Computed values

Ga3S4 in C2/m by r2SCAN+rVV10 -> net magnetization 0.00 μB per atom
Ni3SnTeO8 in R-3m by r2SCAN+U (remark: the magnetic order is undecided) -> net magnetization 0.31 μB per atom